Formula & Symmetry & Case & Functional & Remark & Result \\
\hline
In2Ga2TeSe2S & Pm, monoclinic & - & rev-vdW-DF2 & - & bulk modulus K 25 GPa \\
Sr4FeSbO8 & Cmmm & - & PBEsol+DMFT & not the ground state & largest screened d-shell local moment in the paramagnetic phase 4.683 μB; maximum equal-time d-shell moment 4.713 μB \\
TaTiVSnS8 & P2/m, monoclinic & - & r2SCAN+D3(BJ) & - & electronic density of states near the Fermi level (within about 0.4 eV) 0.232 states/eV per atom; spin polarization near E_F 64.22 %; largest local magnetic moment (spin contribution) 1.655 μB; energy relative to the composition-weighted average of TaV2SnS8 and TaTi2SnS8 in their P2/m forms -6.560 meV/atom \\
Pd5CdP & P4/mmm, tetragonal & Se-on-P substitution, on 1 of 4 sublattice sites & r2SCAN+SOC & - & electronic density of states near the Fermi level (within about 0.4 eV) 0.332 states/eV per atom \\